Calculated properties

Ba2SrSb2 [P-3m1], (11-20) surface plane, 8.6 Å film by DFT (PBEsol) => ionization potential 3.05 eV